Calculated properties

* gaseous AlCpCl⁺, singlet, cation of: chloro(cyclopentadienyl)aluminium: ωB97X-D3(BJ) zero-point energy 2.381 eV
* gaseous SbH2(OMe)⁺, doublet, cation of: dihydrido(methoxo)antimony: ωB97X-D3(BJ) zero-point energy 1.510 eV, lowest vibrational frequency in the harmonic approximation 113 cm-1, largest harmonic wavenumber 3182 cm-1
* gaseous ZnCl2(NHMe2)⁻, doublet, anion of: dichloro(dimethylamine)zinc: ωB97X-D3(BJ) zero-point energy 2.637 eV
* gaseous AuH⁻, doublet, anion of: gold monohydride: ωB97X-D3(BJ) zero-point energy 0.108 eV, harmonic vibrational wavenumber 1734 cm-1
* gaseous MoCpBr2⁺, triplet, cation of: dibromo(cyclopentadienyl)molybdenum: ωB97X-D3(BJ) zero-point energy 2.395 eV
* gaseous MgCl(OMe)⁻, doublet, anion of: chloro(methoxo)magnesium: ωB97X-D3(BJ) zero-point energy 1.128 eV, lowest vibrational frequency in the harmonic approximation 70 cm-1, largest harmonic wavenumber 2953 cm-1
* gaseous HfF⁻, triplet, anion of: hafnium monofluoride: ωB97X-D3(BJ) (remark: more diffuse functions might bind the anion more; the ion is at best metastable) zero-point energy 0.033 eV, harmonic vibrational wavenumber 539 cm-1
* gaseous B(OiPr)3, name: triisopropoxyborane: ωB97X-D3(BJ) zero-point energy 8.277 eV
* gaseous As(OH)2, name: dihydroxoarsenic: ωB97X-D3(BJ) zero-point energy 0.725 eV, lowest vibrational frequency in the harmonic approximation 129 cm-1, largest harmonic wavenumber 3878 cm-1
* gaseous TiCl3(NEt2), name: trichloro(diethylamido)titanium: ωB97X-D3(BJ) zero-point energy 3.935 eV
* gaseous AgCl(PMe3)⁺, doublet, cation of: chloro(trimethylphosphine)silver: ωB97X-D3(BJ) zero-point energy 3.163 eV
* gaseous SnH2I2⁺, doublet, cation of: dihydridodiiodotin: ωB97X-D3(BJ) zero-point energy 0.417 eV, lowest vibrational frequency in the harmonic approximation 105 cm-1, largest harmonic wavenumber 2097 cm-1
* gaseous RuI4⁻, sextet, anion of: ruthenium tetraiodide: ωB97X-D3(BJ) (remark: a ground state's spin is unsure) zero-point energy 0.064 eV, lowest vibrational frequency in the harmonic approximation 40 cm-1, largest harmonic wavenumber 217 cm-1
* gaseous InF3(OMe2)⁺, doublet, in loosely held pieces, cation of: (dimethyl ether)trifluoroindium: ωB97X-D3(BJ) zero-point energy 2.263 eV
* gaseous SbO2F⁻, doublet, anion of: fluorodioxoantimony: ωB97X-D3(BJ) zero-point energy 0.165 eV
* gaseous (SiH2O)3⁺, doublet, cation of: cyclotrisiloxane: ωB97X-D3(BJ) zero-point energy 1.735 eV
* gaseous Rh(C5Me5)(CO)⁺, doublet, cation of: carbonyl(pentamethylcyclopentadienyl)rhodium: ωB97X-D3(BJ) zero-point energy 6.307 eV
* gaseous SnO(OH)⁻, singlet, anion of: hydroxooxotin: ωB97X-D3(BJ) zero-point energy 0.407 eV
* gaseous YBr2(NH2)⁻, doublet, anion of: amidodibromoyttrium: ωB97X-D3(BJ) zero-point energy 0.669 eV, lowest vibrational frequency in the harmonic approximation 45 cm-1, largest harmonic wavenumber 3632 cm-1
* gaseous RhO, name: rhodium monoxide: ωB97X-D3(BJ) zero-point energy 0.054 eV, harmonic vibrational wavenumber 870 cm-1
* gaseous SiMeBr2, name: dibromo(methyl)silicon: ωB97X-D3(BJ) zero-point energy 1.078 eV, lowest vibrational frequency in the harmonic approximation 113 cm-1, largest harmonic wavenumber 3167 cm-1
* gaseous SnH2Me⁺, singlet, cation of: dihydrido(methyl)tin: ωB97X-D3(BJ) zero-point energy 1.337 eV, lowest vibrational frequency in the harmonic approximation 24 cm-1, largest harmonic wavenumber 3205 cm-1
* gaseous RuI4⁺, doublet, cation of: ruthenium tetraiodide: ωB97X-D3(BJ) zero-point energy 0.087 eV, lowest vibrational frequency in the harmonic approximation 46 cm-1, largest harmonic wavenumber 321 cm-1
* gaseous IrCp(cod), name: (1,5-cyclooctadiene)(cyclopentadienyl)iridium: ωB97X-D3(BJ) zero-point energy 7.361 eV
* gaseous WF2Cl3⁺, singlet, cation of: trichlorodifluorotungsten: ωB97X-D3(BJ) zero-point energy 0.262 eV, lowest vibrational frequency in the harmonic approximation 91 cm-1, largest harmonic wavenumber 745 cm-1
* gaseous Mo(NtBu)2Me2, name: bis(tert-butylimido)dimethylmolybdenum: ωB97X-D3(BJ) zero-point energy 8.877 eV
* gaseous SiMe(NMe2)2⁺, singlet, cation of: bis(dimethylamido)(methyl)silicon: ωB97X-D3(BJ) zero-point energy 5.621 eV
* gaseous Co(CO)2(NO)(NH3), name: amminedicarbonyl(nitrosyl)cobalt: ωB97X-D3(BJ) zero-point energy 1.685 eV
* gaseous AuCl2⁺, triplet, cation of: gold dichloride: ωB97X-D3(BJ) (remark: a ground state's spin is unsure) zero-point energy 0.052 eV
* gaseous SeF⁺, triplet, cation of: selenium monofluoride: ωB97X-D3(BJ) zero-point energy 0.053 eV, harmonic vibrational wavenumber 855 cm-1
* gaseous MoHCl3, name: trichlorohydridomolybdenum: ωB97X-D3(BJ) zero-point energy 0.289 eV, lowest vibrational frequency in the harmonic approximation 92 cm-1, largest harmonic wavenumber 2069 cm-1
* gaseous YOBr, name: bromooxoyttrium: ωB97X-D3(BJ) zero-point energy 0.078 eV